First-principles data

Calculations on chemical (antisite) disorder in RuSi [Pm3̄m, No. 221] (long-range order parameter 0.91, where 1 is ordered and 0 random, atoms at rest, averaged over directions) with PBEsol + Kubo-Greenwood (remark: not checked against measurements) yield a residual resistivity of 113 μΩ cm.

Calculations on the reaction HCl(g) → HCl(surface, split or whole) on 4H-SiC(0001), with one H on each top Si atom, after adsorbing 4.1 HCl per nm² (0.98 nm² cell) with rev-vdW-DF2//r2SCAN+rVV10 (remark: r2SCAN+rVV10 missed its lab check on metals; a rebuilt layer, which a real surface needn't reach; on the hexagonally stacked one of this polytype's two terraces) yield a mean reaction energy (from zero up to this coverage) of -0.52 eV and a mean reaction energy (from 3.1 per nm² up to this coverage) of -0.67 eV.

With transition-state theory on r2SCAN+rVV10, we obtain for the reaction OH* + iPrOH → OiPr* + H2O (iPrOH = isopropanol) on amorphous HfO₂ with 6.7×10¹⁴ OH/cm² (1.19 nm² cell, gas at 10 Pa) (remark: this method missed its lab check on sticking probabilities; one patch of a glass that a learned potential made) a Arrhenius activation energy of the reaction from the adsorbed state (250 °C) of 0.44 eV, a log10 of the prefactor of the reaction from the adsorbed state in s⁻¹ (250 °C) of 12.8, a log10 of the rate constant of the reaction from the adsorbed state in s⁻¹ (250 °C) of 8.5, a log10 of the reverse rate constant in s⁻¹ (250 °C) of 9.8 and a log10 of the reaction probability per collision (250 °C) of -0.4.

With HISS, we obtain for an O vacancy with 2 neighboring O replaced by 2 N, near the a-Al₂O₃/a-InGaZnO₄ interface (1.2 Å into the amorphous Al2O3 from interface 1) (remark: one site in one model; shallow levels aren't counted; the defect moves or rebonds away from this site; includes a wider rearrangement of the stack) a stable charge with the Fermi level at the VBM of amorphous InGaZnO4 of 4 e and a stable charge with the Fermi level at the CBM of amorphous InGaZnO4 of 0.00 e.

With transition-state theory on r2SCAN+rVV10 with PBEsol's prefactor, we obtain for one Ti adatom at the A step of Ru(0001), the step with a square microfacet (remark: this method missed its lab check on barriers; the slab's magnetism may be an artefact) a rate per path of hopping along the step's foot (25 °C) of 53 s⁻¹, a rate per path of hopping along the step's foot (100 °C) of 8300 s⁻¹, a rate per path of hopping along the step's foot (250 °C) of 2.7e+06 s⁻¹ and a rate per path of hopping along the step's foot (400 °C) of 6.5e+07 s⁻¹.

With DFT (r2SCAN), we obtain for In at the Σ13 (320)[001] symmetric tilt grain boundary in fcc Cu (most stable site, one solute atom per 0.69 nm²) a shortest In-Cu distance from the solute of 2.71 Å, a Bader charge of the In solute of 0.46 e and a Voronoi volume of the In solute of 14.7 Å³.

Calculations on the gas-phase reaction TeH(tBu) → Te + isobutane with r2SCAN-D4//PBE0-D3(BJ) (remark: not checked against measurements; spin-orbit coupling is treated only roughly) yield a reaction enthalpy at 298 K of 74.5 kJ/mol.

With HSE06-D3(BJ)//r2SCAN+rVV10 with a ωB97M-V cluster correction, we obtain for the reaction N-H* + GaMe3 → N-GaMe2* + CH4 (first ligand exchange) on Si(100)-(2×1) fully terminated by H–Si–Si–NH₂ dimers, all oriented the same way along the row (1.18 nm² cell) (remark: r2SCAN+rVV10 missed its lab check on barriers) an activation barrier (from the adsorbed state) of 1.46 eV, a transition-state energy (relative to the separated reactants) of 0.44 eV, a reverse barrier (from the adsorbed products) of 2.08 eV and an overall barrier (largest rise from any state to a later one, desorption included) of 1.46 eV.

Calculations on monoclinic P21/c Hf₀.₅Zr₀.₅O₂ with 6.25% anion-site N doping and 3.12% of O sites vacant for charge compensation (stress-free, one quasi-random Hf16Zr16O58N4 cell) with r2SCAN+rVV10 (remark: not checked against measurements) yield a mean optical permittivity of 4.86.

Calculations on an isolated neutral Sr–Sr atom pair (lowest electronic state found, spin-unrestricted) with scalar-relativistic r2SCAN yield an expectation value of S² (1.3 Å apart) of 1.00, an expectation value of S² (1.4 Å apart) of 1.00, an expectation value of S² (1.5 Å apart) of 2.10, an expectation value of S² (1.6 Å apart) of 2.01, an expectation value of S² (1.8 Å apart) of 2.02 and an expectation value of S² (2 Å apart) of 2.02.

With r2SCAN+rVV10, we obtain for a pseudomorphic Ta overlayer on bare WC(0001)-W (3 monolayers) a work function of 5.09 eV, a shortest distance from the first layer to substrate W of 2.80 Å, a Bader charge per atom of the first layer of 0.18 e, a magnitude of the top layer's Hirshfeld spin moment per atom of 0.00 μB and a top layer's d-band centre relative to the Fermi level of 1.22 eV.

Calculations on an In atom (neighbours O at 2.06, 2.09, 2.12, 2.17 and 2.29 Å; nearest metal In at 3.00 Å; 2.29 Å from the defect) at an O vacancy (charge +1; the missing O was bonded to 2 In and 2 Zn; nearest metals In at 2.3 Å, In at 2.3 Å, Zn at 2.7 Å, Zn at 3.1 Å and In at 3.7 Å) in non-crystalline In–Ga–Zn oxide with [In]:[Ga]:[Zn] = 2:1:2 with DFT (r2SCAN) (remark: not checked against measurements; a learned potential made the glass; it may ionize in a larger cell; this method's Ga and In couplings were 30 to 70% too small in two measured radicals; the isotropic part lacks core polarization; this form is never the stable one in HSE06) yield an isotropic ¹¹⁵In hyperfine coupling of 253 MHz, a principal ¹¹⁵In hyperfine value (smallest in size) of 248 MHz, a principal ¹¹⁵In hyperfine value (middle in size) of 249 MHz and a principal ¹¹⁵In hyperfine value (largest in size) of 262 MHz.

With r2SCAN on r2SCAN+rVV10 geometries, we obtain for a surface Si atom (bonded to Si and 2 Ge, and to Cl of the adsorbate; 0.4 Å below the adsorbate-free surface's top heavy atom) beside reacted MoO2Cl2 (split into ClMoO2 (on Ge and Si) and Cl (on Si)) on uncovered (100) face of Si₀.₅Ge₀.₅, reconstructed into asymmetric dimers with primitive (2×2) periodicity (coverage 0.82 per nm²) (remark: one random arrangement of the alloy; other products may be lower) a Bader charge of Si (ground state) of 0.85 e and a Bader charge of Si (with the core hole, counting its charge) of -0.15 e.

With DFT (r2SCAN), we obtain for an O atom (bonded to 2 In and 1 Ga; 3.87 Å from the defect) at interstitial H (charge +1; as a hydroxyl; nearest metals Ga at 2.4 Å, Ga at 2.5 Å, In at 2.5 Å, In at 2.6 Å and Zn at 3.3 Å) in am-InGaZnO₄ (remark: such values missed their lab check; a learned potential made the glass) a quadrupole coupling C_Q of ¹⁷O of -4.15 MHz and a field-gradient asymmetry η of 0.87.

With ωB97X-D3(BJ), we obtain for the transition state of the gas-phase protolysis Mo(CH2CHCH2)Cp(CO)2 + HCOOH → Mo(HCOO)Cp(CO)2 + CH3CHCH2 (singlet path) a H-C distance (forming bond) of 1.26 Å and a H-C Mayer bond order (forming bond) of 0.51.

With DFT (r2SCAN), we obtain for WSi₂ [I4/mmm, No. 139] (C11b structure, in tension along [110], other stresses relaxed) (remark: past the first instability in r2SCAN) a transverse strain (along [001], at 27.5% tensile strain) of -1.4 %.

With DFT (r2SCAN), we obtain for an additional tantalum atom in the amorphous Cu₅₀Ta₅₀ matrix (relaxed from the largest voids, mean over sites) (remark: a learned potential made the glass) a Bader charge of Ta (at the easiest hop's saddle) of 0.52 e, a Bader volume of Ta (at the easiest hop's saddle) of 16.4 Å³, a magnetic moment of Ta (at the easiest hop's saddle) of 0.0 μB and a distance from Ta to its nearest atom (at the easiest hop's saddle) of 2.48 Å.

Calculations on the fragmentation of ZnCl into zinc and chlorine atoms in the vapor phase with B2GP-PLYP-D3(BJ)//ωB97X-D3(BJ) (remark: not checked against measurements) yield a bond dissociation energy at 0 K of 2.10 eV.

With r2SCAN+rVV10, we obtain for a top Ga atom (originally bonded to 5 F) carrying 2 hfac (the surface has 2 F fewer) on amorphous GaF₃ (a-GaF₃) (1.39 nm² cell) (remark: crowded by its periodic images; one site of one small amorphous model) a Bader charge of the Ga atom of 2.18 e, a total Bader charge of the ligands of -1.35 e, an outward displacement of the Ga atom of 0.60 Å, a length of the Ga atom's shortest bond to the surface of 1.93 Å and a number of the Ga atom's remaining bonds to the surface of 3.

Calculations on interstitial molecular H₂ in amorphous In-Ga-Zn-O with In:Ga:Zn of 5:1:6 (mean over sites beside voids) with HSE06 + transition-state theory with r2SCAN prefactors (remark: a learned potential made the glass; not checked against measurements) yield a log10 of the lowest-barrier hop's rate per second (charge 0, H2 moves to another place, at 100 °C) of -1.1, a log10 of the lowest-barrier hop's rate per second (charge 0, H2 moves to another place, at 250 °C) of 2.9 and a log10 of the lowest-barrier hop's rate per second (charge 0, H2 moves to another place, at 400 °C) of 5.0.

Calculations on an isolated slab with 6 metal-atom layers built from bulk P42/nmc Hf₀.₅Zr₀.₅O₂ in the (001) orientation (indexed on a 3.6 × 3.6 × 5.2 Å cell, Hf and Zr in alternate planes, with 1 HF taken up on each face per 26 Å² cell) with one-shot HSE06 on r2SCAN+rVV10 orbitals and geometries (remark: not checked against measurements; the film left that phase as it relaxed, and what it became depends on the search) yield an excess energy per surface area (mean of both faces, relative to the crystal and free HF at 0 K) of -0.130 J/m², an energy relative to the bulk monoclinic (P21/c) phase and free HF at 0 K of 90.9 meV per cation and an energy change from the bare film (per HF taken up, negative if favorable) of -2.284 eV.

With B2GP-PLYP-D3(BJ)//ωB97X-D3(BJ), we obtain for the dipolar dissociation (DD) channel e⁻ + HfHCl₃ → Cl⁻ + [HfHCl₂]⁺ + e⁻ (gas phase) (remark: not checked against measurements) a thermochemical threshold energy at 0 K of 9.48 eV.

Calculations on wurtzite Al₀.₆₇Sc₀.₃₃N alloyed with Ga at 16.7% of the cation sites ((0001) film at +2% biaxial strain, one quasi-random Al24Sc16Ga8N48 cell, lowest unconstrained path found for polarization reversal in 48 formula units) with HSE06 on r2SCAN+rVV10 geometries yield a calculated band gap (at the transition state) of 3.75 eV.

Calculations on the aqueous conversion of [MoO(O2)3]²⁻ (roughly pentagonal bipyramidal, singlet, ligand bound by 6 O) to [MoO(HO2)(O2)2(OH)]²⁻ (pentagonal bipyramidal, singlet, ligand bound by 5 O, protonated at O) (balanced by liquid water; ligand, in any protonation state: peroxide) with ωB97M-V/SMD//B3LYP-D4 with no outer waters (remark: not checked against measurements) yield a standard Gibbs energy change at 25 °C of 26.4 kJ/mol.